Calculated properties

ScAuSi (P-6m2), electrons | HSE06 + SOC | Seebeck coefficient at 300 K (doping 1e+18 per cm³): -3 μV/K | Seebeck coefficient at 300 K (doping 1e+19 per cm³): -3 μV/K | Seebeck coefficient at 300 K (doping 1e+20 per cm³): -6 μV/K | Seebeck coefficient at 300 K (doping 1e+21 per cm³): -30 μV/K
Ta3SBr7 (Cm, No. 8) | r²SCAN+rVV10 and r²SCAN (remark: signs depend on the cell's orientation) | piezoelectric stress coefficient (e31): 0.05 C/m² | piezoelectric stress coefficient (e32): 0.04 C/m² | piezoelectric stress coefficient (e33): -0.20 C/m² | piezoelectric stress coefficient (e35): -0.01 C/m²
MnCr2Se2S2 (F-43m, No. 216) | r²SCAN and HSE06 | largest longitudinal e: 0.02 C/m² | largest longitudinal d: 0.3 pC/N | largest shear d: 0.4 pC/N | size of hydrostatic d: 0.0 pC/N | largest longitudinal g: 2.7 mV m/N | largest thickness coupling k2: 0.0 %
Cu2MgO4 (R3m) | DFT (r2SCAN) | rms displacement along one axis at 298 K (Cu): 0.068 Å | rms displacement along one axis at 298 K (Mg): 0.075 Å | rms displacement along one axis at 298 K (O): 0.078 Å
IrS4 (P21/c), at 300 K | r²SCAN+rVV10 | median speed (heat carriers along the worst direction): 1.3 km/s | median lifetime (heat carriers along the worst direction): 85 ps
LaMoO4Br (Pc, No. 7) | DFT (r2SCAN) | static permittivity: 14.3
TlBS3 (P2_1/c, No. 14) | DFT (r2SCAN) | energy of formation: -0.45 eV/atom
Sc8Te (P-62m, No. 189) | DFT (r2SCAN) | phonon-limited resistivity at 300 K: 100.0 μΩ cm
hexagonal GeSb4Te7 (P-3m1, No. 164), germanium 3d core state, reference: germanium, in space group 227 | DFT (r2SCAN) | binding energy from the valence band top: 29.85 eV | binding energy shift: 0.49 eV | initial state part of the shift: 0.60 eV | screening part of the shift: -0.11 eV
Ca3(SeO4)(TeO3)2 (P2_1, No. 4) | DFT (r2SCAN) | electronic permittivity: 3.18 | ionic permittivity: 6.21 | refractive index: 1.78 | birefringence: 0.083 | reflectance below the gap: 0.079 | electronic polarisability: 25.1 Å³ per formula unit
BaSrZnP2 (Cmc2_1, No. 36), valence-band holes | r²SCAN + SOC (remark: The undoped crystal's own electrons and holes change the coefficient by 10 μV/K or more up to 10¹⁸ per cm³ at 900 K, and the second set's often at heavier doping and lower temperature too. Those values hang on the gap, and on giving electrons and holes the same relaxation time. r2SCAN usually makes a gap too narrow. HSE06 gives these bands a gap of 1.28 eV) | highest power factor over relaxation time (300 K): 7.5 ×10¹⁰ W/(m K² s) | highest power factor over relaxation time (600 K): 22 ×10¹⁰ W/(m K² s) | highest power factor over relaxation time (900 K): 35 ×10¹⁰ W/(m K² s)
δ-GaSe | r²SCAN + SOC | undoped conductivity over relaxation time (900 K): 0.0011 ×10¹⁸ per Ω m s